Task: estimate the DFT-HSE06 result for LiCoNiGe (F-43m, #216).
Answer: computed band gap 0.00 eV